Within r2SCAN+rVV10, one H2O molecule on free-standing graphene with a trivacancy (dissociated and chemisorbed) (remark: bonds of the sheet break open; one such state, which may not be the lowest) is found to have a maximum displacement of the membrane atoms of 0.83 angstrom.